Fr3HBr2 [P-3m1]
functional: HSE06
V/N: 47.0 Å³ per atom

Zr4Ag3 [I4/mmm, no. 139]
functional: PBEsol
incompressibility: 118 GPa

LiNd2O3H [Immm, no. 71], (010) face, 3.6 Å film
functional: PBEsol
total magnetic moment per atom: 0.86 μB/atom

BiSb5Se9 [Cm, no. 8]
functional: PBEsol+D3(BJ)
remark: doubtful: it includes the strain energy of another functional's geometry
ΔEf: -0.28 eV/atom

Ru2Ni2Cu [I4/mmm], (110) surface, 7.4 Å film
functional: BEEF-vdW
remark: doubtful: it includes the strain energy of another functional's geometry
γ_surf: 2.42 J m-2

HfSiO4 [I4_1/amd, no. 141], Re on the Hf site (ReHf), 1 in 8
functional: r²SCAN
remark: doubtful: it includes the strain energy of another functional's geometry
substitution energy E_sub: 10.53 eV

CoCuF6 [R-3], Rh substituting for Co, 1 in 4
functional: r²SCAN
remark: doubtful: the cells may differ in a second way, such as a distortion that only some of them made, so their differences needn't come from the stated change
density of states within about 0.4 eV of the Fermi energy: 0.250 states/eV per atom
spin polarization P close to the Fermi level: -83.39 %

ordered Hf0.75Zr0.25S1.75Te0.25 [P3m1, no. 156], Se on the S site (SeS) (site 4 of 7), 1 in 28
functional: r²SCAN+D3(BJ)
lattice constant a: 3.674 Å
average distance from the dopant site to its 3 nearest neighbors: 2.670 Å
relative change in mean atomic volume: 0.434 %

CsCuS [Cmcm, no. 63], neutral Cs vacancy (VCs), 36-atom cell, from the pure elements
functional: PBEsol
formation enthalpy: 2.61 eV

Ca2GeS4 [Fddd, no. 70]
functional: TM
calculated direct band gap: 2.257 eV

LiAgSb2O4 [Pm]
functional: PBEsol+D3(BJ)
remark: doubtful: it includes the strain energy of another functional's geometry
mixing enthalpy with respect to P21/m LiSbO2 and P21/m AgSbO2: -1.079 meV per atom

HfTa2WC4 [Cm]
functional: r²SCAN
ΔEf: -0.64 eV/atom